DFT results

Formula; Case; Theory; Slab HOMO energy vs. vacuum after reaction (any gas-phase product removed) [eV]; Vacuum-referenced LUMO level of the slab after the step and desorption of any gaseous product [eV]; μ_after − μ_before for the surface in this step (per cell, outward component, without any gaseous product) [e Å]
α-cristobalite SiO2(101) at a hydroxyl coverage of 4.9 nm⁻² (one OH per silanol Si); "reaction Ge-O-H* + InMe3 → Ge-O-InMe2* + CH4 (next cycle's ligand exchange; following O-H* + GeCl4 → O-GeCl3* + HCl and then O-GeCl3* + H2O → O-GeCl2(OH)* + HCl and then O-GeCl2(OH)* + H2O → O-GeCl(OH)2* + HCl and then O-GeCl(OH)2* + H2O → O-Ge(OH)3* + HCl; the grafted Ge is bonded to one O of the surface), 1.63 nm² cell"; r2SCAN+rVV10; -6.76; -1.88; -0.23